Crystal; System; Functional; Remark; Result
adsorbate-free Ru(0001); band of the symmetric C-H stretch of CH3 bonded to O (one mode per cell) at the reacting site before the step OMe* → O* + CH3* (earlier: OMe is adsorbed alone), 1.0 nm² cell; r2SCAN+rVV10; -; "d_avg of the bonds involved in the stretching mode 1.093 angstrom; bond-projected interatomic force constant in Cartesian coordinates 30.0 eV/Å²"
amorphous SiO2 with 4.1 OH per nm²; "band of the antisymmetric Si-O stretch of O bonded to two Si (mixed with the Si-O stretch of OH bonded to Si; bend of OH bonded to Si; the lower in wavenumber of 2 such; 2 modes per cell) at the reacting site after the step O-H* + O-Si(nPr)Cl2* → (O)2Si(nPr)Cl* + HCl (earlier: Si(nPr)Cl3 binds at O-H and loses Cl as HCl), 1.5 nm² cell"; r2SCAN+rVV10; "one small patch, and a learned potential made the glass; the product may have lower forms"; "d_avg of the bonds involved in the stretching mode 1.650 angstrom; bond-projected interatomic force constant in Cartesian coordinates 21.4 eV/Å²; fraction of the band's vibrational character from the assigned motion 42 %"
adsorbate-free Rh(111); band of the antisymmetric C-H stretch of CH3 bonded to O (2 modes per cell) at the reacting site before the step OMe* → O* + CH3* (earlier: OMe is adsorbed alone), 1.0 nm² cell; r2SCAN+rVV10; -; "d_avg of the bonds involved in the stretching mode 1.093 angstrom; bond-projected interatomic force constant in Cartesian coordinates 29.8 eV/Å²"
amorphous Si3N4 surface terminated with 4.3 NH2 and 4.3 NH groups per nm²; band of the antisymmetric C-H stretch of CH3 bonded to Si (6 modes per cell) at the reacting site after the step N-H* + SiMe3(NMe2) → N-SiMe3* + HNMe2, 1.2 nm² cell; PBEsol; "one small patch, and a learned potential made the glass; the product may have lower forms"; d_avg of the bonds involved in the stretching mode 1.104 angstrom
H-terminated Si(110) (apart from the reaction site); band of the Si-H stretch of SiH bonded to three Si (4 modes per cell) at the reacting site after the step SnCl4(g) → SnCl3* + Cl* (at two bonded surface atoms (bare Si and bare Si)), 1.3 nm² cell; rev-vdW-DF2; the product may have lower forms; d_avg of the bonds involved in the stretching mode 1.501 angstrom
a-InGaZnO4 with 6.9 surface OH sites per nm²; band of the Ga-O stretch of OH bonded to Ga (one mode per cell) at the reacting site after the step O-SiH2(NHtBu)* + H2O → O-SiH2(OH)* + tBuNH2 (earlier: SiH2(NHtBu)2 binds at O-H and loses NHtBu as tBuNH2), 1.2 nm² cell; rev-vdW-DF2; "one small patch, and a learned potential made the glass; the product may have lower forms"; d_avg of the bonds involved in the stretching mode 1.837 angstrom
adsorbate-free Mo(110); band of the C-H stretch of CH bonded to two C and Ru (5 modes per cell) at the reacting site after the step RuCp2 → Ru(C5H5)* + C5H5*, 1.1 nm² cell; r2SCAN+rVV10; the product may have lower forms; "d_avg of the bonds involved in the stretching mode 1.080 angstrom; bond-projected interatomic force constant in Cartesian coordinates 33.9 eV/Å²"